Relaxed structures from a DFT study of these cases:
- an O vacancy with added NH near the interface of amorphous SiO2 on amorphous InGaZnO4
- an O vacancy near the interface of amorphous SiO2 on amorphous InGaZnO4

They can include metastable forms and reference structures, such as a clean host or a free molecule. Learned potentials proposed many of the starting structures, and made any amorphous part.

A periodic cell (Ga20HIn20NO149Si35Zn20, charge +2), relaxed in r2SCAN:
246
Lattice="11 0 0 0 11 0 0 0 26.3236" pbc="T T T"
O 6.879 4.551 0.002
Si 9.326 10.112 0.093
O 7.631 9.984 0.161
O 4.698 10.28 0.207
O 6.711 1.904 0.411
O 9.75 0.571 0.526
O 1.565 7.466 0.54
Zn 8.822 2.172 0.639
O 4.642 3.77 0.597
Zn 0.464 5.787 0.579
Ga 6.286 0.164 0.732
O 2.147 2.508 0.754
O 2.023 10.403 0.832
In 5.431 5.814 0.937
O 9.561 6.014 1.031
O 10.019 9.046 1.14
O 6.676 7.485 1.176
In 8.672 7.593 1.92
Ga 0.934 8.778 1.866
Zn 3.032 3.89 1.964
In 1.868 1.021 2.208
O 9.078 3.229 2.233
O 1.085 4.75 2.213
O 6.09 10.834 2.513
Zn 4.607 9.432 2.61
O 4.338 5.443 2.697
O 2.709 8.492 2.832
Ga 10.715 3.645 2.904
O 10.964 7.532 3.096
O 6.05 2.893 3.199
O 0.732 10.29 3.171
O 3.506 10.967 3.31
O 0.507 2.075 3.429
Zn 7.892 2.507 3.527
O 3.194 2.579 3.455
Zn 3.689 7.036 3.719
O 8.196 8.575 3.712
Ga 5.587 4.56 3.801
Zn 0.837 5.96 3.851
Zn 7.407 10.31 3.887
In 5.039 1.247 3.974
O 7.052 5.681 3.963
O 5.152 8.287 4.209
Ga 2.263 9.86 4.15
O 8.576 0.837 4.285
O 10.374 4.59 4.533
In 10.671 0.619 4.697
In 9.994 8.209 4.823
O 2.431 6.192 4.932
Zn 6.836 7.456 4.858
Ga 2.581 2.25 5.161
O 6.151 10.931 5.288
O 1.799 0.6 5.433
In 8.419 5.007 5.429
O 4.799 4.636 5.466
O 7.327 3.191 5.622
O 2.717 9.038 5.712
O 10.715 9.837 5.806
O 4.298 1.94 5.931
Zn 5.001 9.34 5.926
O 8.619 7.035 5.96
O 0.206 7.026 6.16
O 10.122 1.907 6.333
O 1.9 3.583 6.305
Zn 10.895 3.708 6.314
Ga 3.177 5.02 6.265
In 7.924 1.267 6.382
Ga 1.922 7.551 6.487
Ga 5.657 3.529 6.732
O 6.205 7.956 6.882
O 9.462 4.795 7.338
In 2.054 10.516 7.255
O 8.266 10.456 7.307
O 3.021 6.409 7.442
Ga 4.575 0.994 7.629
Ga 10.021 6.661 7.565
O 4.302 10.178 7.572
O 6.185 1.866 7.676
O 6.615 4.928 7.684
Zn 10.106 9.836 7.657
Ga 7.542 8.843 7.775
O 4.037 3.932 7.901
O 1.593 8.653 8.182
O 2.833 1.276 8.286
Zn 10.402 1.695 8.309
Zn 5.674 6.623 8.317
Ga 2.422 3.068 8.419
O 9.215 8.158 8.413
O 0.374 0.049 8.467
O 8.525 2.206 8.535
Ga 7.996 4.036 8.598
O 0.589 3.265 8.755
O 0.353 6.18 8.855
In 2.307 6.976 9.386
Ga 6.872 1.497 9.532
O 4.384 7.638 9.45
O 6.883 9.198 9.483
Ga 10.801 4.658 9.704
In 4.814 9.608 9.729
O 5.138 0.7 9.762
Zn 4.861 4.125 9.785
Zn 0.984 9.639 9.946
O 6.649 3.346 9.971
O 8.959 4.842 9.989
O 3.149 3.073 10.24
O 6.34 6.207 10.404
O 3.532 5.583 10.546
In 8.513 9.188 10.729
O 2.877 10.086 10.685
O 10.278 10.245 10.698
In 3.156 1.113 10.801
O 7.843 0.861 11.032
O 1.403 8.011 11.092
Ga 7.938 5.854 11.208
O 0.597 4.961 11.347
Ga 4.808 6.759 11.289
O 9.921 2.627 11.518
Ga 10.485 0.854 11.598
Zn 2.493 4.295 11.557
O 9.05 7.258 11.631
O 1.253 1.345 11.794
In 7.852 2.883 11.836
O 4.772 8.515 12.005
O 5.762 2.58 12.389
In 0.201 6.881 12.372
O 7.554 4.784 12.648
O 7.552 9.376 12.601
Zn 10.956 3.793 12.748
In 2.724 8.963 12.68
O 3.644 1.057 12.907
Zn 7.896 0.256 13.091
O 4.524 5.78 13.067
O 9.937 0.066 13.248
O 2.343 4.312 13.448
O 2.167 6.992 13.443
Si 5.112 1.508 13.468
Ga 5.769 9.218 13.482
O 5.973 0.128 13.557
O 10.281 5.448 13.647
Zn 8.498 7.922 13.555
O 10.396 8.406 13.631
O 1.335 10.198 13.804
In 1.772 1.354 13.864
O 8.244 2.068 13.881
In 5.863 4.268 13.888
Si 3.07 5.709 13.907
Si 10.749 9.909 14.087
N 0.003 2.66 14.326
O 6.665 7.844 14.43
O 4.064 9.274 14.457
O 5.057 2.506 14.727
Si 9.357 2.5 14.969
H 0.521 3.207 15.024
Si 9.716 5.419 15.175
O 8.642 6.644 15.349
O 8.99 4.004 15.464
O 6.317 5.343 15.504
O 3.41 5.7 15.486
Si 6.989 6.763 15.623
O 10.233 10.068 15.614
O 2.281 1.92 15.751
O 10.98 5.577 16.148
Si 4.044 9.683 16.053
O 9.528 1.529 16.236
O 5.323 10.643 16.25
O 2.707 10.467 16.515
O 7.816 10.66 16.633
Si 9.395 10.969 16.67
O 4.4 3.758 17.007
Si 3.576 5.132 17.005
O 4.244 8.427 17.026
Si 2.481 0.995 17.063
O 6.666 7.379 17.073
Si 6.426 0.187 17.288
O 6.282 1.801 17.378
O 2.075 4.911 17.597
Si 0.548 5.445 17.653
Si 4.942 2.558 17.921
Si 5.253 7.493 17.88
O 1.185 1.09 18.01
O 3.75 1.452 17.959
O 4.432 6.11 17.977
O 9.979 10.713 18.141
O 0.506 6.935 18.284
O 10.596 4.449 18.502
O 6.264 10.596 18.783
Si 10.957 0.702 18.978
O 10.06 1.999 19.333
O 5.682 8.095 19.324
O 5.299 3.115 19.399
O 2.523 8.016 19.646
Si 1.051 7.338 19.742
Si 10.344 3.512 19.801
Si 5.741 9.611 19.944
O 0.502 10.992 20.307
O 3.111 4.125 20.427
O 4.207 9.909 20.378
O 0.063 8.395 20.465
O 1.174 5.993 20.623
O 0.671 3.448 20.715
Si 4.682 3.879 20.668
O 9.116 4.074 20.717
O 5.327 5.352 20.897
Si 3.245 8.733 20.918
Si 1.736 4.571 21.123
Si 0.569 9.711 21.281
O 6.605 9.77 21.293
O 4.02 7.591 21.776
O 2.082 9.429 21.797
O 4.909 3.011 22.013
Si 5.029 6.377 22.112
Si 8.797 3.95 22.299
O 6.469 6.983 22.489
O 7.493 3.041 22.551
O 10.682 9.974 22.581
O 1.92 4.696 22.717
Si 6.633 10.368 22.818
O 5.978 0.844 22.891
O 8.898 8.064 22.874
Si 6.051 2.441 23
O 10.125 3.393 23.037
O 8.541 5.41 23.031
Si 7.869 6.887 23.244
O 8.206 10.606 23.154
O 4.391 5.518 23.362
Si 9.381 9.538 23.39
Si 2.933 5.026 23.916
O 5.951 9.396 23.898
O 5.733 2.902 24.529
Si 10.559 3.415 24.599
O 2.966 3.663 24.812
O 2.381 6.311 24.758
O 0.725 2.326 24.851
O 7.614 6.935 24.862
O 9.743 9.535 24.963
O 2.836 9.066 25.111
O 2.981 0.895 25.184
O 10.899 4.912 25.187
O 9.13 3.161 25.37
Si 2.235 2.347 25.454
In 8.715 5.267 25.655
Si 2.766 7.549 25.728
In 6.202 8.438 25.651
Si 3.122 10.446 25.946
Si 5.933 3.221 26.096
O 4.324 7.277 26.214

A periodic cell (Ga20HIn20NO149Si35Zn20, charge +3, net moment 1 μB), relaxed in r2SCAN:
246
Lattice="11 0 0 0 11 0 0 0 26.3236" pbc="T T T"
O 6.878 4.537 0.01
Si 9.316 10.111 0.095
O 7.621 9.982 0.16
O 4.648 10.264 0.286
O 6.692 1.896 0.413
O 9.741 0.562 0.564
Zn 8.806 2.165 0.64
O 4.631 3.772 0.594
Zn 0.458 5.778 0.57
O 1.563 7.452 0.555
Ga 6.275 0.154 0.73
O 2.108 2.504 0.737
O 1.958 10.379 0.815
In 5.438 5.81 0.933
O 9.556 5.994 1.045
O 10.009 9.035 1.132
O 6.685 7.48 1.185
Zn 3.018 3.895 1.922
In 8.678 7.585 1.937
Ga 0.911 8.786 1.851
In 1.799 1.017 2.169
O 1.078 4.753 2.219
O 9.089 3.187 2.257
Zn 4.541 9.467 2.516
O 6.082 10.848 2.519
O 4.338 5.463 2.694
O 2.681 8.512 2.838
Ga 10.714 3.653 2.921
O 10.934 7.547 3.104
O 6.061 2.919 3.211
O 0.694 10.308 3.171
O 3.456 10.989 3.243
O 3.197 2.602 3.405
O 0.533 2.1 3.492
Zn 7.885 2.49 3.542
Zn 3.658 7.044 3.685
O 8.187 8.595 3.728
Ga 5.58 4.583 3.802
Zn 0.819 5.979 3.845
In 4.993 1.267 3.886
O 7.059 5.696 3.962
Zn 7.341 10.306 3.95
O 5.14 8.297 4.186
Ga 2.239 9.898 4.152
O 8.515 0.834 4.36
O 10.361 4.606 4.542
In 10.647 0.62 4.713
Zn 6.834 7.462 4.842
In 9.982 8.239 4.84
O 2.416 6.214 4.925
Ga 2.527 2.278 5.083
O 5.962 10.855 5.262
O 1.83 0.596 5.411
In 8.42 5.025 5.433
O 4.815 4.699 5.473
O 7.314 3.213 5.67
O 2.752 9.042 5.699
O 4.302 2.009 5.837
O 10.808 9.834 5.818
Zn 4.894 9.271 5.91
O 8.598 7.06 5.982
Ga 3.169 5.031 6.249
O 0.188 7.032 6.163
O 10.149 1.925 6.346
O 1.895 3.592 6.266
Zn 10.898 3.735 6.331
In 7.998 1.352 6.479
Ga 1.91 7.561 6.482
Ga 5.645 3.549 6.728
O 6.172 7.953 6.85
O 8.29 10.396 7.082
In 2.012 10.523 7.25
Ga 4.566 0.974 7.394
O 9.439 4.81 7.35
O 3.014 6.416 7.435
Ga 10.011 6.678 7.579
O 4.335 10.168 7.563
O 6.144 1.829 7.715
O 6.585 4.922 7.734
Ga 7.522 8.866 7.72
Zn 10.102 9.849 7.653
O 4.024 3.93 7.868
O 2.889 1.259 8.215
O 1.592 8.655 8.163
Zn 10.42 1.714 8.344
Zn 5.661 6.633 8.305
Ga 2.435 3.035 8.393
O 9.187 8.182 8.423
O 0.365 0.055 8.474
O 8.507 2.199 8.542
Ga 7.984 4.032 8.614
O 0.604 3.281 8.729
O 0.337 6.196 8.861
In 2.31 6.989 9.377
O 4.391 7.671 9.438
O 6.91 9.344 9.411
Ga 6.8 1.493 9.602
Zn 4.847 4.115 9.734
Ga 10.822 4.662 9.709
In 4.826 9.638 9.747
O 5.141 0.684 9.988
O 6.623 3.35 10.018
O 8.972 4.789 10.016
Zn 0.984 9.646 9.967
O 3.139 3.053 10.214
O 6.4 6.309 10.385
O 3.585 5.576 10.5
In 8.527 9.158 10.678
O 2.862 10.083 10.697
O 10.272 10.252 10.715
In 3.164 1.106 10.825
O 7.859 0.938 11.069
O 1.423 7.993 11.089
Ga 7.974 5.884 11.18
Ga 4.829 6.782 11.246
O 0.636 4.974 11.335
Zn 2.529 4.31 11.521
Ga 10.507 0.846 11.626
O 10.012 2.643 11.564
O 9.101 7.262 11.606
O 1.282 1.326 11.846
In 7.949 2.922 11.835
O 4.78 8.515 12.001
In 0.214 6.875 12.37
O 5.771 2.636 12.5
O 7.546 9.362 12.546
O 7.59 4.817 12.621
In 2.732 8.947 12.68
Zn 0.072 3.798 12.776
Zn 7.933 0.244 13.043
O 3.67 1.047 12.952
O 4.515 5.783 13.039
O 9.961 0.068 13.283
O 2.33 4.303 13.415
Si 5.14 1.451 13.474
O 2.168 6.985 13.453
Zn 8.515 7.944 13.532
Ga 5.79 9.194 13.475
O 6.021 0.113 13.586
O 10.405 8.395 13.636
O 10.31 5.421 13.652
O 1.347 10.167 13.829
In 1.782 1.303 13.902
O 8.262 2.08 13.862
In 5.933 4.409 13.859
Si 3.064 5.695 13.894
Si 10.758 9.891 14.111
N 0.019 2.662 14.378
O 6.71 7.853 14.438
O 4.086 9.268 14.451
O 5.18 2.566 14.674
Si 9.342 2.503 14.98
H 0.535 3.188 15.095
Si 9.743 5.413 15.183
O 8.682 6.647 15.362
O 8.986 4.009 15.466
O 6.343 5.378 15.533
O 3.436 5.656 15.462
O 10.234 10.042 15.634
Si 7.04 6.791 15.652
O 2.311 1.903 15.756
O 0.016 5.543 16.145
Si 4.051 9.666 16.054
O 9.526 1.511 16.225
O 5.316 10.649 16.25
O 2.712 10.447 16.516
O 7.812 10.65 16.639
Si 9.392 10.952 16.681
O 4.41 3.712 16.963
Si 3.603 5.105 16.989
O 4.264 8.406 17.017
Si 2.482 0.974 17.075
O 6.703 7.408 17.094
Si 6.424 0.17 17.302
O 6.273 1.785 17.382
O 2.107 4.902 17.593
Si 0.576 5.428 17.657
Si 4.935 2.539 17.936
O 4.481 6.077 17.945
Si 5.274 7.48 17.884
O 1.172 1.075 17.995
O 3.745 1.433 17.98
O 9.969 10.707 18.153
O 0.52 6.919 18.279
O 10.624 4.429 18.5
O 6.254 10.575 18.792
Si 10.956 0.694 18.982
O 10.06 1.992 19.335
O 5.671 8.077 19.337
O 5.284 3.135 19.395
Si 1.04 7.329 19.745
O 2.521 7.99 19.658
Si 10.352 3.502 19.804
Si 5.727 9.594 19.957
O 0.514 10.989 20.306
O 3.105 4.156 20.43
O 4.192 9.895 20.382
O 0.053 8.397 20.451
O 1.139 5.988 20.635
O 0.674 3.436 20.726
Si 4.673 3.892 20.673
O 9.117 4.072 20.708
O 5.335 5.355 20.911
Si 3.233 8.718 20.929
Si 1.724 4.574 21.132
Si 0.56 9.707 21.278
O 6.584 9.754 21.311
O 4.012 7.585 21.795
O 2.067 9.412 21.805
O 4.891 3.011 22.01
Si 5.025 6.376 22.127
Si 8.786 3.947 22.286
O 7.478 3.044 22.537
O 6.458 6.992 22.517
O 10.665 9.98 22.57
O 1.911 4.697 22.727
Si 6.613 10.368 22.829
O 5.962 0.846 22.886
O 8.895 8.063 22.885
Si 6.039 2.442 22.991
O 10.106 3.383 23.033
O 8.535 5.405 23.024
Si 7.871 6.881 23.245
O 8.186 10.601 23.165
O 4.389 5.509 23.374
Si 9.372 9.543 23.388
Si 2.932 5.008 23.921
O 5.922 9.421 23.932
O 5.728 2.903 24.524
Si 10.547 3.397 24.59
O 0.712 2.304 24.828
O 2.964 3.634 24.803
O 2.383 6.276 24.791
O 7.624 6.924 24.868
O 9.743 9.554 24.962
O 2.83 9.043 25.117
O 2.969 0.872 25.197
O 10.888 4.894 25.187
Si 2.218 2.327 25.437
O 9.123 3.145 25.375
In 6.219 8.415 25.646
In 8.713 5.255 25.658
Si 2.765 7.529 25.741
Si 3.09 10.423 25.955
Si 5.922 3.216 26.09
O 4.326 7.277 26.23

A periodic cell (Ga20HIn20NO149Si35Zn20, charge +4), relaxed in r2SCAN:
246
Lattice="11 0 0 0 11 0 0 0 26.3236" pbc="T T T"
Si 9.306 10.104 0.084
O 7.618 9.977 0.151
O 4.686 10.253 0.235
O 6.716 1.896 0.418
O 1.563 7.456 0.542
O 9.726 0.561 0.558
O 4.651 3.762 0.602
Zn 0.465 5.782 0.569
Ga 6.278 0.157 0.729
Zn 8.81 2.17 0.663
O 2.158 2.498 0.753
O 2.007 10.381 0.83
In 5.433 5.804 0.924
O 9.554 6 1.011
O 10.008 9.042 1.13
O 6.662 7.484 1.182
Ga 0.942 8.78 1.849
In 8.657 7.581 1.902
Zn 3.037 3.88 1.957
In 1.863 1.012 2.197
O 1.081 4.741 2.204
O 9.067 3.219 2.255
O 6.088 10.827 2.515
Zn 4.596 9.431 2.57
O 4.337 5.441 2.693
O 2.728 8.489 2.832
Ga 10.719 3.642 2.908
O 10.973 7.529 3.082
O 6.048 2.892 3.205
O 0.733 10.278 3.171
O 3.504 10.964 3.298
O 0.489 2.058 3.411
O 3.187 2.575 3.459
Zn 7.883 2.506 3.56
Zn 3.699 7.029 3.712
O 8.201 8.579 3.698
Ga 5.584 4.563 3.796
Zn 0.847 5.957 3.829
Zn 7.401 10.304 3.886
In 5.034 1.242 3.963
O 7.053 5.681 3.962
Ga 2.267 9.857 4.147
O 5.167 8.282 4.214
O 8.567 0.831 4.304
O 10.381 4.586 4.535
In 10.675 0.612 4.696
In 10.002 8.209 4.804
O 2.429 6.198 4.929
Zn 6.851 7.457 4.855
Ga 2.592 2.249 5.17
O 6.135 10.906 5.28
O 1.807 0.597 5.433
In 8.426 5.007 5.425
O 4.803 4.638 5.464
O 7.34 3.186 5.619
O 2.74 9.035 5.709
O 10.736 9.829 5.798
O 4.314 1.938 5.932
O 8.603 7.046 5.933
Zn 4.983 9.327 5.925
O 0.195 7.028 6.161
O 10.133 1.902 6.342
O 1.906 3.58 6.313
Zn 10.902 3.712 6.314
Ga 3.182 5.021 6.264
In 7.94 1.274 6.406
Ga 1.922 7.545 6.469
Ga 5.66 3.526 6.727
O 6.212 7.955 6.876
O 9.463 4.805 7.336
O 8.285 10.447 7.289
In 2.067 10.514 7.253
O 3.023 6.415 7.435
Ga 4.589 0.994 7.628
Ga 10.039 6.657 7.584
Zn 10.122 9.818 7.643
O 4.325 10.175 7.568
O 6.199 1.865 7.683
O 6.619 4.922 7.685
Ga 7.548 8.847 7.777
O 4.044 3.931 7.896
O 1.586 8.657 8.174
O 2.844 1.27 8.287
Zn 10.414 1.691 8.313
Zn 5.675 6.617 8.314
Ga 2.428 3.067 8.413
O 9.22 8.152 8.408
O 0.377 0.041 8.469
O 8.541 2.209 8.547
Ga 8 4.04 8.602
O 0.594 3.257 8.764
O 0.364 6.17 8.863
In 2.311 6.983 9.376
O 4.389 7.643 9.442
Ga 6.876 1.5 9.549
O 6.898 9.214 9.485
Ga 10.805 4.65 9.713
In 4.827 9.607 9.745
O 5.148 0.698 9.772
Zn 4.871 4.131 9.772
Zn 0.982 9.642 9.942
O 6.656 3.344 9.984
O 8.963 4.839 9.998
O 3.161 3.074 10.235
O 6.335 6.202 10.396
O 3.53 5.591 10.529
In 8.523 9.2 10.735
O 2.873 10.086 10.677
O 10.287 10.265 10.701
In 3.155 1.113 10.79
O 7.866 0.882 11.051
O 1.393 8.023 11.081
Ga 7.934 5.864 11.204
Ga 4.805 6.761 11.283
O 0.599 4.971 11.353
Zn 2.502 4.303 11.538
Ga 10.491 0.869 11.614
O 9.95 2.654 11.571
O 9.04 7.27 11.633
O 1.261 1.358 11.802
In 7.873 2.905 11.847
O 4.777 8.519 12
O 5.776 2.586 12.414
In 0.19 6.893 12.368
O 7.562 9.398 12.614
O 7.548 4.801 12.65
In 2.723 8.966 12.678
Zn 0.017 3.815 12.78
O 3.654 1.034 12.896
Zn 7.906 0.263 13.121
O 4.494 5.763 13.052
O 9.937 0.076 13.259
O 2.298 4.311 13.432
O 2.153 6.995 13.43
Si 5.109 1.502 13.469
Ga 5.759 9.222 13.489
O 5.987 0.134 13.575
Zn 8.493 7.925 13.565
O 10.387 8.414 13.626
O 10.287 5.446 13.653
O 1.331 10.2 13.798
In 1.787 1.341 13.861
O 8.243 2.07 13.889
In 5.856 4.286 13.881
Si 3.043 5.706 13.9
Si 10.748 9.911 14.097
N 0.009 2.667 14.35
O 6.658 7.837 14.41
O 4.059 9.281 14.451
O 5.011 2.524 14.711
Si 9.349 2.508 14.985
H 0.528 3.209 15.054
Si 9.714 5.425 15.182
O 8.634 6.65 15.336
O 8.978 4.012 15.462
O 6.309 5.346 15.502
O 3.394 5.685 15.473
Si 6.981 6.766 15.619
O 10.235 10.068 15.621
O 2.264 1.938 15.746
Si 4.035 9.691 16.052
O 9.541 1.529 16.238
O 10.973 5.58 16.155
O 5.319 10.644 16.247
O 2.699 10.488 16.493
O 7.814 10.672 16.617
Si 9.395 10.966 16.68
O 4.419 3.77 16.997
Si 3.562 5.129 16.998
O 4.224 8.435 17.024
Si 2.465 1.004 17.065
O 6.644 7.391 17.058
Si 6.425 0.189 17.286
O 6.276 1.803 17.369
O 2.066 4.888 17.585
Si 0.545 5.446 17.662
O 3.738 1.477 17.941
Si 4.947 2.569 17.924
Si 5.235 7.499 17.878
O 1.167 1.099 18.001
O 4.412 6.116 17.965
O 9.969 10.717 18.152
O 0.53 6.936 18.286
O 10.585 4.459 18.509
O 6.266 10.596 18.778
Si 10.943 0.714 18.986
O 10.046 2.011 19.333
O 5.673 8.096 19.317
O 5.294 3.12 19.401
O 2.538 8.012 19.66
Si 10.332 3.523 19.81
Si 1.061 7.341 19.75
Si 5.739 9.61 19.938
O 0.507 0.011 20.308
O 3.099 4.125 20.418
O 4.211 9.918 20.38
O 0.073 8.408 20.457
O 1.172 5.999 20.637
O 0.658 3.453 20.722
Si 4.67 3.887 20.668
O 9.107 4.087 20.731
O 5.31 5.362 20.895
Si 3.25 8.742 20.93
Si 1.73 4.571 21.125
Si 0.575 9.723 21.276
O 6.608 9.758 21.288
O 4.03 7.611 21.797
O 2.085 9.446 21.8
O 4.896 3.021 22.015
Si 5.027 6.384 22.115
Si 8.789 3.947 22.308
O 6.476 6.976 22.49
O 7.482 3.047 22.562
O 10.678 9.987 22.57
O 1.922 4.679 22.722
Si 6.626 10.371 22.804
O 5.968 0.844 22.867
O 8.906 8.061 22.878
Si 6.039 2.44 22.992
O 10.11 3.37 23.047
O 8.545 5.401 23.077
Si 7.872 6.89 23.248
O 8.197 10.603 23.153
O 4.393 5.524 23.37
Si 9.382 9.541 23.377
Si 2.94 5.012 23.914
O 5.943 9.407 23.897
O 5.726 2.878 24.531
Si 10.574 3.388 24.594
O 0.742 2.309 24.848
O 2.982 3.649 24.814
O 2.371 6.281 24.774
O 7.611 6.95 24.868
O 9.744 9.559 24.954
O 2.834 9.048 25.109
O 2.993 0.876 25.195
O 10.894 4.898 25.178
O 9.163 3.144 25.408
Si 2.253 2.333 25.451
In 8.709 5.263 25.617
In 6.186 8.428 25.642
Si 2.763 7.531 25.723
Si 3.115 10.425 25.946
Si 5.937 3.209 26.09
O 4.322 7.265 26.209
O 6.887 4.538 26.314

A periodic cell (Ga20HIn20NO149Si35Zn20, charge +2, net moment 2 μB), relaxed in r2SCAN:
246
Lattice="11 0 0 0 11 0 0 0 26.3236" pbc="T T T"
O 6.868 4.558 0.003
Si 9.334 10.123 0.084
O 7.635 10 0.157
O 4.679 10.296 0.231
O 6.709 1.912 0.422
O 9.773 0.574 0.517
O 1.564 7.473 0.548
Zn 8.831 2.168 0.611
O 4.63 3.775 0.595
Zn 0.461 5.796 0.578
Ga 6.284 0.169 0.736
O 2.093 2.523 0.74
O 1.997 10.409 0.823
In 5.434 5.825 0.944
O 9.565 6.014 1.054
O 10.021 9.044 1.122
O 6.706 7.479 1.167
Zn 3.018 3.914 1.93
Ga 0.912 8.799 1.865
In 8.693 7.603 1.95
In 1.834 1.033 2.188
O 9.123 3.196 2.221
O 1.084 4.773 2.223
O 6.078 10.857 2.518
Zn 4.569 9.462 2.594
O 4.331 5.465 2.692
O 2.648 8.518 2.845
Ga 10.725 3.662 2.922
O 10.913 7.562 3.108
O 6.067 2.929 3.199
O 0.695 10.339 3.163
O 3.471 10.989 3.288
O 3.21 2.603 3.393
O 0.581 2.138 3.537
Zn 7.895 2.489 3.478
Zn 3.655 7.057 3.698
O 8.172 8.593 3.738
Ga 5.576 4.585 3.803
In 5.011 1.284 3.924
Zn 0.801 5.995 3.856
Zn 7.359 10.326 3.928
O 7.05 5.699 3.962
O 5.124 8.304 4.163
Ga 2.226 9.901 4.16
O 8.557 0.846 4.287
O 10.344 4.616 4.535
In 10.64 0.631 4.712
Zn 6.799 7.471 4.838
O 2.407 6.211 4.921
In 9.964 8.236 4.854
Ga 2.478 2.286 5.055
O 6.072 10.988 5.306
O 1.801 0.604 5.427
In 8.394 5.016 5.434
O 4.794 4.696 5.468
O 7.28 3.213 5.676
O 2.709 9.054 5.708
O 4.243 2.02 5.842
O 10.768 9.841 5.82
Zn 4.955 9.334 5.895
O 8.608 7.043 6.001
Ga 3.148 5.028 6.246
O 0.192 7.03 6.161
O 10.087 1.921 6.33
O 1.863 3.596 6.264
Zn 10.862 3.714 6.311
In 7.877 1.28 6.387
Ga 1.909 7.566 6.474
Ga 5.623 3.554 6.73
O 6.169 7.958 6.849
O 8.272 10.404 7.161
In 2 10.518 7.255
Ga 4.52 0.986 7.391
O 9.424 4.793 7.353
O 3.02 6.426 7.428
Ga 9.99 6.671 7.556
O 4.285 10.187 7.573
O 6.09 1.85 7.714
O 6.56 4.931 7.729
Ga 7.521 8.838 7.729
Zn 10.09 9.847 7.661
O 3.989 3.943 7.869
O 2.855 1.269 8.25
O 1.569 8.651 8.178
Zn 10.359 1.694 8.298
Zn 5.613 6.637 8.265
Ga 2.398 3.047 8.386
O 9.185 8.167 8.439
O 0.347 0.056 8.488
O 8.457 2.175 8.524
Ga 7.959 4.016 8.597
O 0.567 3.257 8.736
O 0.325 6.19 8.847
In 2.292 6.984 9.366
O 4.375 7.666 9.442
O 6.879 9.279 9.425
Ga 6.799 1.489 9.569
Zn 4.832 4.112 9.731
Ga 10.792 4.66 9.679
In 4.798 9.646 9.69
O 5.151 0.675 9.998
O 6.613 3.349 9.996
O 8.949 4.777 10.006
Zn 0.967 9.637 9.958
O 3.117 3.063 10.212
O 6.363 6.267 10.402
O 3.546 5.58 10.506
In 8.498 9.127 10.678
O 2.847 10.069 10.689
O 10.253 10.202 10.741
In 3.13 1.099 10.765
O 7.882 0.914 11.051
O 1.407 7.981 11.098
Ga 7.944 5.848 11.182
Ga 4.8 6.781 11.232
O 0.599 4.958 11.321
Zn 2.501 4.308 11.518
Ga 10.458 0.82 11.603
O 9.938 2.623 11.602
O 9.064 7.237 11.616
O 1.233 1.305 11.805
In 7.851 2.9 11.836
O 4.738 8.483 12.029
In 0.183 6.87 12.356
O 5.773 2.63 12.502
O 7.577 4.803 12.643
O 7.513 9.346 12.564
In 2.701 8.935 12.674
Zn 0.043 3.796 12.756
O 3.624 1.075 12.885
Zn 7.869 0.237 13.023
O 4.453 5.734 13.05
O 9.912 0.074 13.291
Si 5.091 1.478 13.432
O 2.266 4.27 13.42
O 2.127 6.965 13.479
Zn 8.476 7.912 13.531
Ga 5.755 9.185 13.474
O 5.956 0.12 13.564
O 10.323 5.41 13.647
O 10.369 8.396 13.623
In 5.858 4.33 13.818
O 1.314 10.175 13.825
In 1.761 1.319 13.872
O 8.12 2.059 13.921
Si 3.011 5.663 13.907
N 10.86 2.469 14.147
Si 10.725 9.888 14.102
O 6.657 7.809 14.437
O 4.054 9.273 14.462
O 4.923 2.447 14.766
Si 9.276 2.457 14.964
Si 9.757 5.399 15.168
H 4.092 2.387 15.304
O 8.644 6.594 15.32
O 9.059 3.973 15.471
O 6.318 5.291 15.492
O 3.395 5.595 15.478
Si 7.001 6.715 15.616
O 10.213 10.024 15.632
O 2.486 1.833 15.711
Si 4.043 9.645 16.065
O 9.524 1.496 16.22
O 10.998 5.607 16.152
O 5.299 10.64 16.27
O 2.703 10.394 16.579
O 7.8 10.649 16.647
Si 9.382 10.94 16.678
O 4.352 3.685 17.034
Si 3.564 5.091 17.02
O 4.287 8.37 17
Si 2.508 0.945 17.071
O 6.697 7.309 17.08
Si 6.412 0.166 17.31
O 6.255 1.782 17.411
O 2.069 4.914 17.629
Si 0.541 5.45 17.66
O 1.155 1.103 17.925
Si 5.282 7.444 17.879
O 3.74 1.398 18.031
Si 4.919 2.518 17.995
O 4.458 6.059 17.963
O 9.974 10.704 18.148
O 0.493 6.938 18.293
O 10.583 4.451 18.495
O 6.264 10.567 18.799
Si 10.971 0.705 18.948
O 10.074 1.996 19.316
O 5.691 8.064 19.321
O 5.286 3.115 19.443
O 2.513 7.997 19.655
Si 10.341 3.509 19.793
Si 1.03 7.343 19.752
Si 5.737 9.577 19.954
O 0.555 0.002 20.266
O 3.103 4.167 20.439
O 4.201 9.882 20.369
O 0.05 8.419 20.454
O 1.132 6.005 20.644
O 0.668 3.456 20.708
Si 4.666 3.896 20.705
O 9.098 4.054 20.696
O 5.336 5.357 20.924
Si 3.232 8.72 20.926
Si 1.717 4.588 21.135
Si 0.568 9.734 21.265
O 6.589 9.746 21.307
O 4.007 7.585 21.789
O 2.071 9.429 21.798
O 4.873 3.021 22.044
Si 5.027 6.384 22.137
Si 8.778 3.958 22.28
O 7.468 3.056 22.541
O 6.456 7.009 22.516
O 10.66 10.019 22.545
O 1.908 4.708 22.727
Si 6.62 10.372 22.824
O 5.962 0.849 22.869
O 8.896 8.085 22.859
Si 6.036 2.444 23.006
O 10.108 3.409 23.019
O 8.534 5.43 22.976
O 8.192 10.621 23.15
Si 7.878 6.899 23.234
O 4.386 5.518 23.378
Si 9.376 9.561 23.375
Si 2.924 5.031 23.928
O 5.941 9.418 23.922
O 5.73 2.891 24.539
Si 10.54 3.432 24.583
O 0.705 2.335 24.819
O 2.953 3.663 24.813
O 2.382 6.315 24.773
O 7.641 6.937 24.854
O 9.746 9.553 24.945
O 2.834 9.071 25.114
O 2.962 0.901 25.186
O 10.889 4.922 25.183
O 9.108 3.177 25.347
Si 2.206 2.35 25.443
In 8.713 5.276 25.684
Si 2.767 7.557 25.74
In 6.228 8.435 25.656
Si 3.11 10.453 25.95
Si 5.926 3.225 26.104
O 4.328 7.292 26.224
